Calculated properties

* gas-phase reaction P(OH)2 → P(OH) + OH: ωB97M(2)//PBE0-D3(BJ) (remark: not checked against measurements) bond strength as the dissociation enthalpy at T = 298 K 398.9 kJ/mol